Computed values

We ran DFT (r2SCAN) on grain-boundary W in fcc Rh, S11 (113)[1-10] symmetric tilt boundary (substitutional at the most compressed Rh site, one solute per 0.84 nm²) (remark: this method missed its lab check) and found that its impurity segregation energy with respect to the substitutional position in bulk Rh (negative = attractive) is 0.03 eV.